First-principles data

β-Si₃N₄, Cd incorporated on the Si sublattice, charge 0, spin 1, about Cs symmetry, nucleus: Cd with 4 N at 2.03 to 2.13 Å, part of the defect, 2.1 Å from the atom with the most spin / DFT-HSE06 / spin density integrated over the atom's Voronoi cell 0.033 electrons / site-projected net spin of s character (PAW sphere) -0.010 electrons / p-orbital spin population in the atom's PAW sphere -0.003 electrons / d-orbital spin population in the atom's PAW sphere 0.045 electrons / Nf↑ − Nf↓ in the atom's PAW sphere 0.005 electrons
monoclinic ZrO2 (space group P21/c), Ga on Zr's site next to Ta on Zr's site, charge -1, spin 1/2, about C1 symmetry, nucleus: Zr with 7 O at 2.04 to 2.28 Å, 3.42 Å from the atom with the most spin / PBEsol on HSE06 geometries / spin density integrated over the atom's Voronoi cell 0.007 electrons
4H-SiC (space group No. 186), interstitial Pt atom, 4H polytype, charge +1, spin 1/2, about C1 symmetry, nucleus: Pt with 3 C at 1.93 to 2.18 Å and 4 Si at 2.14 to 2.53 Å, part of the defect, 1.93 Å from the atom with the most spin / PBEsol on HSE06 geometries / spin density integrated over the atom's Voronoi cell 0.139 electrons
monoclinic HfO₂ (space group No. 14), defect pair of Sn incorporated on the Hf sublattice and Zr incorporated on the Hf sublattice, charge -1, spin 1/2, about C1 symmetry, nucleus: Sn with 6 O at 2.07 to 2.36 Å, part of the defect and with the most spin / PBEsol on HSE06 geometries (remark: this charge is never the stable one) / spin density integrated over the atom's Voronoi cell 0.352 electrons
cubic Y₂O₃ (space group No. 206), defect pair of Zr incorporated on the Y sublattice and an interstitial H atom, charge -1, spin 1/2, on the Y site with 6 O at a mean 2.28 Å, about C1 symmetry, nucleus: Y with 6 O at 2.25 to 2.35 Å, 3.78 Å from the atom with the most spin / PBEsol on HSE06 geometries / spin density integrated over the atom's Voronoi cell 0.069 electrons
Si, defect pair of a substitutional Au dopant and a substitutional Ga dopant, charge 0, spin 1, about C3v symmetry, nucleus: Si with 4 Si at 2.35 to 2.36 Å, 7.72 Å from the atom with the most spin, mean of 6 alike / DD-PBE0 on HSE06 geometries (remark: the ground state is unsure) / spin density integrated over the atom's Voronoi cell 0.014 electrons
HfZrO4 (space group Pc), Al on Zr's site next to Ta on Hf's site, polar orthorhombic phase, Hf and Zr in alternate (001) planes, charge +1, spin 1/2, about C1 symmetry, nucleus: Ta with 7 O at 1.93 to 2.22 Å, part of the defect, 3.25 Å from the atom with the most spin / DFT-HSE06 (remark: a lower, rearranged state exists) / spin density integrated over the atom's Voronoi cell -0.003 electrons / site-projected net spin of s character (PAW sphere) -0.001 electrons / d-orbital spin population in the atom's PAW sphere -0.003 electrons
A-type La₂O₃, defect pair of Si incorporated on the La sublattice and Zr incorporated on the La sublattice, charge +1, spin 1/2, about Cs symmetry, nucleus: La with 7 O at 2.37 to 2.65 Å, 3.6 Å from the atom with the most spin, mean of 2 alike / DD-PBE0 on HSE06 geometries (remark: this charge is never the stable one) / spin density integrated over the atom's Voronoi cell 0.039 electrons
α-quartz SiO₂, Hg incorporated on the Si sublattice, charge +1, spin 3/2, about C1 symmetry, nucleus: Si with 4 O at 1.60 to 1.67 Å, 1.67 Å from the atom with the most spin / r²SCAN on HSE06 geometries (remark: a lower, rearranged state exists; the ground state is unsure) / spin density integrated over the atom's Voronoi cell -0.004 electrons
GaP, Cr incorporated on the Ga sublattice, charge -2, spin 5/2, about Td symmetry, nucleus: Cr with 4 P at 2.40 Å, part of the defect and with the most spin / r²SCAN on HSE06 geometries / spin density integrated over the atom's Voronoi cell 4.093 electrons
rutile SnO₂, defect pair of Ta incorporated on the Sn sublattice and a Sn vacancy, charge -2, spin 1/2, about C1 symmetry, nucleus: Sn with 6 O at 1.93 to 2.12 Å, 2.1 Å from the atom with the most spin / r²SCAN on HSE06 geometries / spin density integrated over the atom's Voronoi cell -0.006 electrons
zinc-blende Si₀.₅Ge₀.₅, Cd incorporated on the Si sublattice, an ordered alloy, charge 0, spin 1, about C3v symmetry, nucleus: Ge with 3 Si at 2.37 Å and 1 Cd at 2.50 Å, 4.21 Å from the atom with the most spin / DFT-HSE06 (remark: the ground state is unsure; probably depends on the cell's size) / spin density integrated over the atom's Voronoi cell 0.008 electrons / site-projected net spin of s character (PAW sphere) -0.002 electrons / p-orbital spin population in the atom's PAW sphere 0.003 electrons / d-orbital spin population in the atom's PAW sphere 0.004 electrons
AlN, defect pair of Ga incorporated on the Al sublattice and S incorporated on the N sublattice, charge 0, spin 1/2, about Cs symmetry, nucleus: Al with 4 N at 1.89 to 1.92 Å, 2.64 Å from the atom with the most spin, mean of 2 alike / DFT-HSE06 / spin density integrated over the atom's Voronoi cell 0.078 electrons / p-orbital spin population in the atom's PAW sphere 0.009 electrons / d-orbital spin population in the atom's PAW sphere 0.011 electrons
zircon-type ZrSiO₄, defect pair of N incorporated on the O sublattice and N incorporated on the O sublattice, charge -1, spin 1/2, about C1 symmetry, nucleus: O with 1 Si at 1.63 Å and 2 Zr at 2.13 to 2.26 Å, 2.81 Å from the atom with the most spin / r²SCAN on HSE06 geometries (remark: this charge is never the stable one) / spin density integrated over the atom's Voronoi cell 0.016 electrons
GaAs, defect pair of Be incorporated on the Ga sublattice and an As vacancy, charge -1, spin 1/2, about Cs symmetry, nucleus: Ga with 4 As at 2.45 to 2.46 Å, 4.14 Å from the atom with the most spin / DFT-HSE06 (remark: this charge is never the stable one) / spin density integrated over the atom's Voronoi cell 0.025 electrons / site-projected net spin of s character (PAW sphere) 0.008 electrons / p-orbital spin population in the atom's PAW sphere 0.011 electrons / d-orbital spin population in the atom's PAW sphere 0.003 electrons
α-quartz GeO2 (space group P3121), Y on Ge's site next to a vacancy of O, charge 0, spin 1/2, about C1 symmetry, nucleus: Y with 6 O at 2.07 to 3.01 Å, part of the defect, 3.47 Å from the atom with the most spin / r²SCAN on HSE06 geometries (remark: this charge is never the stable one) / spin density integrated over the atom's Voronoi cell 0.003 electrons
anatase (TiO₂), Ni incorporated on the Ti sublattice, charge -2, spin 1, about D2d symmetry, nucleus: Ni with 6 O at 2.01 to 2.09 Å, part of the defect and with the most spin / DFT-HSE06 / spin density integrated over the atom's Voronoi cell 1.739 electrons / site-projected net spin of s character (PAW sphere) 0.003 electrons / p-orbital spin population in the atom's PAW sphere 0.001 electrons / d-orbital spin population in the atom's PAW sphere 1.721 electrons
HfSiO4 (space group I41/amd), Cu on Hf's site, charge -1, spin 1, about C2v symmetry, nucleus: Si with 4 O at 1.63 Å, 3.39 Å from the atom with the most spin, mean of 2 alike / DD-PBE0 on HSE06 geometries / spin density integrated over the atom's Voronoi cell 0.003 electrons
MgO (space group Fm-3m), Ag on Mg's site, charge +1, spin 1, about Oh symmetry, nucleus: Mg with 6 O at 2.08 to 2.13 Å, 3.01 Å from the atom with the most spin, mean of 12 alike / DD-PBE0 on HSE06 geometries / spin density integrated over the atom's Voronoi cell -0.004 electrons
diamond-cubic Ge (space group Fd-3m), Hg on Ge's site, at the measured lattice, charge -1, spin 1/2, about Cs symmetry, nucleus: Ge with 3 Ge at 2.42 to 2.43 Å and 1 Hg at 2.50 Å, 4.13 Å from the atom with the most spin / DFT-HSE06 (remark: probably depends on the cell's size; sensitive to the k-mesh) / spin density integrated over the atom's Voronoi cell 0.004 electrons / site-projected net spin of s character (PAW sphere) -0.001 electrons / d-orbital spin population in the atom's PAW sphere 0.002 electrons